First-principles data

[r2SCAN] Sr3CaRe2N6 (P-3m1): ⟨q_Bader⟩(Sr) = 1.56 e, ⟨q_Bader⟩(Ca) = 1.54 e, ⟨q_Bader⟩(Re) = 1.34 e, ⟨q_Bader⟩(N) = -1.48 e
[r2SCAN] Ag3Ni2Sc3 (P-62m): ⟨q_Bader⟩(Sc) = 1.55 e, ⟨q_Bader⟩(Ni) = -1.22 e, ⟨q_Bader⟩(Ag) = -0.74 e
[r2SCAN] HfTa2Ga4 (I4/mmm): B0 = 155 GPa
[r2SCAN+rVV10] ZnRb2P2Se6 (P-1): dNN(P–Se) = 2.13 Å, dNN(Zn–Se) = 2.46 Å, dNN(Rb–Se) = 3.45 Å
[r2SCAN] TaZrC2 (P4/mmm): unscreened free-electron (Drude) plasma energy = 6.49 eV, minimum unscreened plasma energy over polarizations = 6.39 eV, ħω of the lowest plasmon = 22.06 eV, percentage of solar radiation absorbed by an opaque slab = 45 %, fraction of daylight transmitted by a 10-nm-thick film = 55 %, spectral width of the indefinite-permittivity range = 0.00 eV
[r2SCAN+rVV10] Ba2RuRhSi2 (P-4m2), 99Ru Mössbauer spectrum: Ru Mössbauer isomer shift with respect to ruthenium metal = -0.31 mm/s, Ru quadrupole coupling constant = 0.41 mm/s, electric field gradient Vzz at Ru = 5.33 ×10²¹ V/m², EFG asymmetry parameter η at the Ru site = 0.00
[r2SCAN+rVV10] K4La3US8 (R-3m): separation of the two highest valence bands in the VBM spin channel = 0.00 eV
[r2SCAN+rVV10] C6H6N2O8U (Pc): V/N = 10.3 Å^3/atom
[r2SCAN + SOC] CuKCs4Sb2 (R-3m): spin splitting ΔEVB = 0.00 meV, k-linear spin-splitting coefficient of the valence band = 0.00 eV Å, spin splitting of the conduction band = 0.00 meV, conduction band spin splitting parameter αc = 0.00 eV Å
[r2SCAN+U] FeZnMg14O16 (P4/mmm): ⟨q_Bader⟩(Mg) = 1.74 e, ⟨q_Bader⟩(Zn) = 1.30 e, ⟨q_Bader⟩(Fe) = 1.39 e, ⟨q_Bader⟩(O) = -1.69 e
[r2SCAN] Eu2Si5N8 (Pmn2_1): density = 5.11 g/cc
[r2SCAN+rVV10] C6H2O2N2Cl2 (P-1): ⟨q_Bader⟩(C) = 0.24 e, ⟨q_Bader⟩(H) = 0.11 e, ⟨q_Bader⟩(O) = -0.40 e, ⟨q_Bader⟩(N) = -0.25 e, ⟨q_Bader⟩(Cl) = -0.18 e
[r2SCAN+U+rVV10] NpCuKCl6 (P-31c): per-atom electron population of the occupied K(3p) states = 6.0, DOS-weighted average of E − E_VBM over occupied K 3p states = -12.72 eV, per-atom electron population of the occupied Cu(3d) states = 9.9, DOS-weighted average of E − E_VBM over occupied Cu 3d states = -0.98 eV, per-atom electron population of the occupied Np(6d) states = 2.1, per-atom electron population of the occupied Np(5f) states = 3.8
[r2SCAN] InMnRh2 (Fm-3m): reflectance (λ = 450 nm) = 49 %, reflectance (λ = 550 nm) = 52 %, reflectance (λ = 633 nm) = 53 %, reflectance (λ = 650 nm) = 53 %
[r2SCAN] Pd4B (I4_1/amd): electric field gradient Vzz at Pd = 5.72 ×10²¹ V/m², EFG asymmetry parameter η at the Pd site = 0.16, Pd quadrupolar coupling constant CQ (absolute value) = 91.3 MHz, highest nuclear quadrupole resonance frequency of palladium = 27.2 MHz, electric field gradient Vzz at B = 0.94 ×10²¹ V/m², EFG asymmetry parameter η at the B site = 0.00
[r2SCAN] Ir2NbTaSr (I-4m2): ⟨q_Bader⟩(Sr) = 1.35 e, ⟨q_Bader⟩(Ta) = 1.22 e, ⟨q_Bader⟩(Nb) = 1.18 e, ⟨q_Bader⟩(Ir) = -1.88 e
[r2SCAN+rVV10] C32H28N2S4 (P-1): dNN(C–H) = 1.08 Å, dNN(C–N) = 1.33 Å, dNN(C–C) = 1.39 Å, dNN(C–S) = 1.76 Å
[r2SCAN] β-Ta2H (C222): dNN(Ta–H) = 1.93 Å
[r2SCAN+U] CoFeCm2O6 (P2_1/c): Bader volume averaged over Co sites = 7.2 Å^3, Bader volume averaged over Fe sites = 7.2 Å^3, average Bader volume of Cm = 15.9 Å^3, Bader volume averaged over O sites = 11.1 Å^3
[r2SCAN+rVV10] AgGdBaPo3 (Cmcm): dNN(Ag–Po) = 2.87 Å, dNN(Gd–Po) = 3.19 Å, dNN(Ba–Po) = 3.55 Å
[r2SCAN+rVV10] Sr3Ba3Sb2P4 (P-62m): elastic stiffness constant C11 = 66.5 GPa, elastic stiffness constant C12 = 30.0 GPa, elastic stiffness constant C13 = 25.6 GPa, elastic stiffness constant C33 = 71.8 GPa, elastic stiffness constant C44 = 24.5 GPa
[r2SCAN] BeKP (Pnma): electric field gradient Vzz at K = 0.87 ×10²¹ V/m², EFG asymmetry parameter η at the K site = 0.98, K quadrupolar coupling constant CQ (absolute value) = 1.26 MHz, highest nuclear quadrupole resonance frequency of potassium = 0.726 MHz, electric field gradient Vzz at Be = 0.90 ×10²¹ V/m², EFG asymmetry parameter η at the Be site = 0.22
[r2SCAN+rVV10] C9H10ClNO3 (Cc) (remark: elastically unstable): elastic stiffness constant C46 = -2.8 GPa
[r2SCAN+rVV10 shifted to the HSE06 gap] Ga4Ba5Se10 (Fmm2): n∞ = 2.48, high-frequency relative permittivity = 6.17, refractive index at 589 nm = 2.65, optical birefringence (λ → ∞) = 0.033, optical anisotropy Δn (589 nm) = 0.044, Abbe value = 11
[r2SCAN] Nb3Ta2Ti2 (C2/m) (remark: metallic, and in good metals electrons carry most of the heat): bulk-to-shear modulus ratio = 6.26, longitudinal acoustic velocity = 4.40 km/s, vt = 1.60 km/s, vm = 1.81 km/s, Debye temp. = 207 K, minimum lattice contribution to the thermal conductivity = 0.62 W m-1 K-1
[r2SCAN+rVV10] Cs2ZnP2Se6 (P-1): per-atom electron population of the occupied Cs(5p) states = 6.0, DOS-weighted average of E − E_VBM over occupied Cs 5p states = -7.74 eV, per-atom electron population of the occupied Zn(3d) states = 10, DOS-weighted average of E − E_VBM over occupied Zn 3d states = -6.38 eV, per-atom electron population of the occupied P(3p) states = 3.0, per-atom electron population of the occupied Se(4p) states = 4.7
[r2SCAN] PtCu8Au2 (Immm): ΔEf = -0.01 eV atom⁻¹
[r2SCAN] Rh5Ta2Hf (Pbam): volume-normalised absorption cross-section of a small spherical particle in water over 400–700 nm = 8.6 μm²/μm³, volume-normalised absorption cross-section of a small spherical particle in water over 700–1350 nm = 3.5 μm²/μm³
[r2SCAN] LiSbSeS (Cc): DOS-weighted average of E − E_VBM over occupied S 3p states = -2.49 eV
[r2SCAN] Cd2YSbO6 (R3): computed spin-orbit-corrected direct band-gap energy = 2.49 eV
[r2SCAN+rVV10] HgK2GeCl6 (R3): computed minimum direct band gap = 1.99 eV, computed band gap with SOC = 1.23 eV
[HSE06] C11H14ClNOS (P2_1): computed VBM–CBM gap = 3.50 eV